Q: What does r²SCAN+D3(BJ) give for ferroelectric LiTaO3?
A: The calculated largest spacing between adjacent energy levels near the Fermi level is 4.328 eV and the calculated ε(lowest unoccupied) − ε(highest occupied) is 4.328 eV.
Measurements on LiTaO3 (R3c) find a band gap of 4.7 eV.

Task: estimate the DFT-HSE06 result for In6Al12CN17 (Cm) (remark: doubtful).
Answer: calculated largest spacing between adjacent energy levels near the Fermi level 1.131 eV and calculated ε(lowest unoccupied) − ε(highest occupied) 1.131 eV

Q: What does PBE+D3(BJ) give for Au substituting for Mg in beta-MgCl2 (P-3m1) (1 in 9)?
A: The calculated largest spacing between adjacent energy levels near the Fermi level is 2.732 eV and the calculated ε(lowest unoccupied) − ε(highest occupied) is 0.236 eV.
As measured, undoped MgCl2 (R-3m) has a band gap of 9.2 eV.

Task: estimate the DFT-HSE06 result for a neutral nitrogen-site vacancy (next to 3 Ga and 1 In) in InGaAlN3 (P3m1) (24-atom host supercell).
Answer: calculated largest spacing between adjacent energy levels near the Fermi level 1.360 eV and calculated ε(lowest unoccupied) − ε(highest occupied) 0.000 eV

Task: estimate the HSE06@PBE result for a neutral sulfur-site vacancy (next to 2 Si and 1 Sn) in SnSiS2Se2 (Pm) (24-atom host supercell).
Answer: calculated largest spacing between adjacent energy levels near the Fermi level 0.924 eV and calculated ε(lowest unoccupied) − ε(highest occupied) 0.924 eV

Q: What does HSE06@PBE give for neutral interstitial oxygen in Tl3Br2I (P-6m2) (24-atom host supercell)?
A: The calculated largest spacing between adjacent energy levels near the Fermi level is 2.630 eV and the calculated ε(lowest unoccupied) − ε(highest occupied) is 2.630 eV.

Q: What does DFT-PBE give for a neutral antimony-site vacancy (site 2 of 2) in GeSb2Te4 (R3m) (28-atom host supercell)?
A: The calculated largest spacing between adjacent energy levels near the Fermi level is 0.279 eV and the calculated ε(lowest unoccupied) − ε(highest occupied) is 0.000 eV.

Q: What does DFT-PBE give for a neutral phosphorus-site vacancy (next to 1 Ga and 3 In) in CuPt-ordered InGaP2 (R3m) (28-atom supercell under +1.5% (0001) biaxial strain ({111} of the parent cubic lattice))?
A: The calculated largest spacing between adjacent energy levels near the Fermi level is 0.864 eV and the calculated ε(lowest unoccupied) − ε(highest occupied) is 0.000 eV.
As measured, undoped Ga0.5In0.5P (CuPt-ordered, R3m) has a band gap of 1.85 eV (298 K, ordered alloy, smallest gap observed).

Q: What does DFT-PBE give for a neutral Cu interstitial in rock-salt RbI (Fm-3m) (32-atom cell)?
A: The calculated largest spacing between adjacent energy levels near the Fermi level is 1.459 eV and the calculated ε(lowest unoccupied) − ε(highest occupied) is 0.267 eV.
Experiment gives undoped RbI (rocksalt, Fm-3m) a band gap of 6.1 eV.

Task: estimate the PBEsol+D3(BJ) result for Ge2SnSiO8 (P1).
Answer: calculated largest spacing between adjacent energy levels near the Fermi level 3.426 eV and calculated ε(lowest unoccupied) − ε(highest occupied) 3.426 eV

Task: estimate the r²SCAN0 result for a neutral phosphorus antisite on the indium site (next to 3 As and 1 P) in In2AlP2As (P3m1) (24-atom host supercell) (remark: doubtful).
Answer: calculated largest spacing between adjacent energy levels near the Fermi level 1.031 eV